DFT results

HSE06 predicts that the (110) surface of La₄SrSe₅ in I4/mmm (12.1 Å film) has a density of electronic states g(E) within roughly 0.2 eV on either side of the Fermi level of 0.426 states/eV per atom.
r²SCAN predicts that the (11-20) surface of Sc₂PBi in P6₃/mmc (9.4 Å film) has a WF of 4.16 eV.
HSE06 predicts that a lithium-on-silver substitution in AgCa₂ in I4/mmm (1 in 9) has a density of electronic states g(E) within roughly 0.4 eV on either side of the Fermi level of 0.710 states/eV per atom.
PET-MAD-S 1.6 (machine-learned potential) predicts that SnAgSb in Pbca has an incompressibility of 64 GPa.